Compound & Symmetry & Case & Theory & D(E) averaged from about 0.2 eV below to about 0.2 eV above E$_F$ [states/eV per atom] \\
\hline
NbTi$_2$N$_3$ & P$\bar{3}$m1 & ε$_{biax}$ = +0.8% in the (0001) plane & DFT-PBE & 0.440 \\